Calculated properties

crystal	space group	system	theory	remark	substitution energy [eV]
Al₅W	P6₃22	Cu_W center, site fraction 1/6	DFT-r2SCAN	-	2.0
Ga2Te5	I4/m	Mn substituting for Te (4-fold site), 1 in 20	DFT-r2SCAN	-	-0.4
TaSi₂	P3₁12	Na_Si center, site fraction 1/18	r2SCAN+D3(BJ)	-	3.1
Ga₂In₄P₃As₃	Pm	Zn_Ga center (next to 1 As and 3 P), site fraction 1/4	DFT-PBEsol	-	0.6
Pd5AgSi	P4/mmm	Mg substituting for Ag, 1 in 4	DFT-PBEsol	-	-1.7
2H-BaNiO3	P63/mmc	Eu substituting for Ba, 1 in 6	DFT-r2SCAN	-	0.0
L12 Ni₃Pt	-	Au_Ni center, site fraction 1/24	DFT (LDA)	doubtful: it includes the strain energy of another functional's geometry	0.7
Sn₂As₂Se₅	P-3m1	Bi_Se center (next to 3 As), site fraction 1/20	rVV10	-	0.1